Computed values

## amorphous Hf50Ge27Nb16Si7 oxide
r2SCAN meta-GGA results
remark: a learned potential made the glass
static dielectric constant ε_0: 14.2

## amorphous Bi0.61Al0.32Ge0.07O1.535
r2SCAN+rVV10 results
remark: a learned potential made the glass
mass per unit volume: 6.946 g/cm3
Young's modulus: 56.8 GPa
cation coordination number (mean): 4.79
average nearest-neighbor bond length: 2.117 Å
formation energy per atom (E_form): -1.94 eV/atom

## amorphous Al0.62Hf0.26Ti0.12O1.69
r2SCAN+rVV10 results
remark: a learned potential made the glass
mass per unit volume: 5.369 g/cm3
Young's modulus: 157 GPa
cation coordination number (mean): 5.26
average nearest-neighbor bond length: 1.924 Å
formation energy per atom (E_form): -3.38 eV/atom

## amorphous Ni56Ir28P16
r2SCAN meta-GGA results
remark: a learned potential made the glass
mass per unit volume: 12.63 g/cm3
mean coordination number (MCN): 11.6
average nearest-neighbor bond length: 2.530 Å
formation energy per atom (E_form): -0.0996 eV/atom